Calculations on BaSrHfTiO6 (F-43m, no. 216) with r2SCAN meta-GGA yield a length of lattice vector a of 8.088 Å, a ρ of 6.871 g/cm^3 and a nearest-neighbor distance averaged over all atoms of 2.162 Å.
With DFT (PBEsol), we obtain for ordered K0.4Na0.6Br (I4/mmm, no. 139) a total (electronic + ionic) dielectric constant of 8.4.
With BLYP, we obtain for Co5Ag6Au (P3m1, no. 156) a magnetic moment of 0.73 μB per atom.
With DFT-LDA, we obtain for PtSSe (P-1, no. 2) (P-1 ordering, 54% unlike pairs) an average DOS within approximately ±0.4 eV of the Fermi level of 0.208 states/eV per atom.
Calculations on sederholmite (nickel(II) selenide) (at 5 gigapascals) with PET-OMat-S (machine-learned potential) yield a lowest ω_opt(Γ) (< 0 if imaginary) of 115.1 cm⁻¹.
With CHGNet 0.3.0 (machine-learned potential), we obtain for CoMo (Pm-3m) (remark: doubtful: the cell is unstable against strain in DFT) a single-crystal elastic constant C11 of 121.6 GPa, a single-crystal elastic constant C12 of 234.0 GPa and a single-crystal elastic constant C44 of 48.14 GPa.
Calculations on stannic oxide (P6222, no. 180) (cell parameters taken from TiO2) with DFT (PBE) (remark: doubtful) yield an orientationally averaged effective hole mass (harmonic average) of 5.391 m_0.
With GW (G0W0@PBE), we obtain for ordered Sn0.5Si0.5C (P-4m2, no. 115) ((110) biaxial strain, ε = -1.5%) a calculated minimum direct band gap of 2.636 eV.
Calculations on nickel disilicide (Fm-3m, no. 225) with DFT (PBE) yield an average DOS within approximately ±0.2 eV of the Fermi level of 0.304 states/eV per atom, a ⟨vF⟩ of 6.856 10⁵ m/s, a VRH shear modulus G of 47.34 GPa, an isotropic Young's modulus in the Voigt–Reuss–Hill (VRH) scheme of 128.1 GPa, a single-crystal elastic constant C11 of 181.2 GPa and a single-crystal elastic constant C12 of 126.9 GPa.
Calculations on MnFePtNi (Pmmm, no. 47) ((001) biaxial strain, ε = -2.4%) with MACE-MPA-0 (machine-learned potential) yield a strain energy Es of 8.852 meV/atom and an average in-plane stress (σxx + σyy)/2 (tensile > 0) of -4.864 GPa.
Calculations on ordered GaP0.6As0.4 (R3m, no. 160) (uniaxial strain ∥ [1-100]: -3%) with DFT (PBE) yield an average transverse strain of 0.687 %.
Calculations on VSSe (P-6m2, no. 187) ((0001) biaxial strain, ε = -2%) with LDA (VWN) yield a magnetic moment of 0.00 μB per atom.
Calculations on Pb2GaNbO6 (P4/mmm, no. 123) with DFT (PBEsol) (remark: without LO-TO splitting) yield a maximum zone-center phonon frequency (no LO-TO splitting) of 715 cm⁻¹.
Calculations on LaCoO3 (Imma) with DFT (PBE) yield a magnetic moment of 0.27 μB per atom. When LaCoO3 (perovskite, pseudocubic) is measured, the saturation moment per atom is 0.7 μB (10 K, per Co, at 25 kOe in plane; epitaxial film, tensile-strained on SrTiO3/Si(100), SQUID magnetometry).
Calculations on Ti2Ni21C6 (Fm-3m, no. 225) with DFT (PBE) yield a largest single-site spin moment (m_max) of 0.000 μ_B.
With DFT (PBE), we obtain for ordered TaSi0.5Ge0.5 (Immm, no. 71) a ΔEf of -0.13 eV per atom.